DFT results

When CaY2H6 (Immm) is calculated with r2SCANh, the heat of formation is -0.75 eV/atom.

When PbIn$_{2}$S$_{4}$ (No. 63) is calculated with DFT (r2SCAN), the modulus of rigidity is 29 GPa and the elastic modulus is 77 GPa.

When MgSc$_{2}$ON$_{2}$ (No. 11) is calculated with DFT (r2SCAN), the modulus of rigidity is 133 GPa and the elastic modulus is 321 GPa.

We ran r2SCAN+rVV10 on ScCr2As2 (P4/nmm) and found that its maximum atomic magnetic moment μ$_{max}$ is 3.21 Bohr magnetons, its μ_0M_s is 0.00 T, its absolute spin polarisation at the Fermi level is 0.00 % and its energy advantage of parallel spin alignment over the best alternative arrangement is -202 meV per magnetic atom.

When MgBe$_{3}$O$_{4}$ (No. 1) is calculated with hybrid DFT (HSE06), the magnetization M is 0.00 μ_B/atom.

When LiMgGeOsO$_{6}$ (No. 34) is calculated with DFT (r2SCAN), the maximum atomic magnetic moment μ$_{max}$ is 1.31 Bohr magnetons, the μ_0M_s is 0.00 T and the energy advantage of parallel spin alignment over the best alternative arrangement is -57 meV per magnetic atom.

When Ta3N2 (P31m) is calculated with DFT (r2SCAN), the heat of formation is -1.11 eV/atom.

When TiV$_{3}$N$_{4}$ (No. 194) is calculated with DFT (r2SCAN), the modulus of rigidity is 203 GPa and the elastic modulus is 505 GPa.

We ran DFT (r2SCAN) on HfTaN$_{3}$ (No. 73) and found that its V/N is 12.1 Å^3/atom.

When the Ga$_{2}$SbAs(110) surface (No. 33) is calculated with r2SCAN+rVV10, the surface energy γ is 0.67 J m⁻².

When BiGaO$_{3}$ (No. 63) is calculated with DFT (r2SCAN), the V/N is 11.9 Å^3/atom.

We ran r2SCAN+rVV10 on GaHF4 (P21/c) and found that its heat of formation is -2.51 eV/atom.

We ran DFT (r2SCAN) on Mo2Fe2GeSi (Pmc21) and found that its calculated density is 8.28 g/cm^3, its signed distance to the hull of all other phases (positive above) is 72 meV per atom, its cohesive energy per atom is 5.01 eV/atom and its density of states at the Fermi energy is 0.55 per eV per atom.

We ran r2SCAN+rVV10 on LaCuSiTe$_{4}$ (No. 34) and found that its calculated density is 5.78 g/cm^3, its signed distance to the hull of all other phases (positive above) is 51 meV per atom and its cohesive energy per atom is 4.03 eV/atom.

When barium oxide (No. 136) is calculated with DD-r2SCANH with spin-orbit coupling, the E$_{g}$^dir − E$_{g}$ (DD-r2SCANH) is 0.28 eV.

When YBi$_{2}$CuO$_{6}$ (No. 10) (spin-restricted) is calculated with r2SCAN+rVV10, the calculated density is 8.05 g/cm^3 and the cohesive energy per atom is 4.91 eV/atom.